Crystal, Space group, Case, observed, Theory, Remark, Result
RbAlS2, #40, -, -, LDA, doubtful, hole effective mass (harmonic mean over directions) 2.426 m_0
SrCo2Ga3, #63, "neutral interstitial cobalt, supercell size: 24 atoms, reference: pure elements", -, mBEEF, doubtful: it includes the strain energy of another functional's geometry, formation enthalpy 1.99 eV
InGaZnO4, R3m, "Mn substituting for In, 1 in 7", -, r²SCAN, -, "a 3.290 angstrom; c 25.73 angstrom; doped-site bond distance d_avg, averaged over the 6 nearest neighbours 2.073 angstrom; relative change in volume per atom -1.108 %"
Hf2TiNbN4, #160, "(11-20) facet, film thickness 7.8 Å", -, HISS, doubtful: it includes the strain energy of another functional's geometry, surface formation energy 2.62 J/m²
Li2BaSrBi2, #164, -, -, HSE12s, -, computed smallest direct gap 1.138 eV
PdAuNiSn2, P3m1, -, -, HSEsol, -, D(E) averaged from about 0.4 eV below to about 0.4 eV above EF 0.257 states/eV per atom
HfPdAu2, #59, "(001) facet, film thickness 10.0 Å", -, HISS, doubtful: it includes the strain energy of another functional's geometry, surface formation energy 1.51 J/m²
InAlAsSb, #156, "lead incorporated on the indium sublattice (next to 1 As and 3 Sb), 1 in every 8 substituted", -, HSE, -, ΔE_sub 1.31 eV
CaCu2Zn9, #191, "indium incorporated on the zinc sublattice (8-fold site), 1 in every 27 substituted", -, GGA-PBEsol, -, D(E) averaged from about 0.4 eV below to about 0.4 eV above EF 0.249 states/eV per atom
filled skutterudite BaOs4Sb12, -, -, -, BEEF-vdW, -, D(E) averaged from about 0.4 eV below to about 0.4 eV above EF 0.734 states/eV per atom
CuPt-ordered GaP0.5As0.5, #160, "(11-20) facet, film thickness 5.9 Å", "GaP0.5As0.5 (alloy, F-43m): smallest direct gap = 2.04 eV (polycrystal, 1e+17 carriers per cm³, 300 K, electroreflectance)", HSEsol, -, computed smallest direct gap 1.160 eV
PdCu4Au2, #115, -, -, r²SCAN, doubtful, ΔH_mix relative to PdAu6 (P4/mmm) and PdCu6 (P4/mmm) -53.66 meV/atom